Simulation summary

YTeI (No. 129) was studied in PBEsol, where its lowest zone-center optical phonon frequency (negative if imaginary) equals 22.53 cm-1. Within PET-OMat-S (machine-learned potential), Co<sub>4</sub>HfV<sub>3</sub> (No. 229) is found to have a G<sub>H</sub> of 69.35 GPa, a polycrystalline Young's modulus (Hill) of 184.1 GPa, a highest zone-center phonon frequency of the computed cell of 264.1 cm-1, an E<sub>mix</sub> (ref. CoV and CoHf, both Pm-3m) of 60.15 meV/atom, a ν<sub>VRH</sub> of 0.327 and an aggregate compressional wave velocity V<sub>P</sub> of 5.488 km/s. CaPbTe<sub>2</sub> (No. 123) was studied in HSE06, where its calculated minimum direct energy gap equals 1.421 eV. Within r²SCAN, YInSc<sub>2</sub>Al<sub>2</sub>N<sub>6</sub> (No. 8) (shear strain of +1.5% between the [001] and [010] directions) is found to have a lowest zone-center optical phonon frequency (negative if imaginary) of 135.6 cm-1, a relative permittivity ε<sub>r</sub> (electronic contribution, averaged over directions) of 7.530 and a n<sub>avg</sub> (long-wavelength limit, mean over directions) of 2.744.